First-principles data

As measured, BaMoO4 (I41/a) has a density of 4.975 g/cm³ (298 K). scheelite-type BaMoO4 [I41/a] was studied in derived from the RPA on the volume (on r2SCAN's orbitals), where its density by the RPA equals 4.93 g/cm³.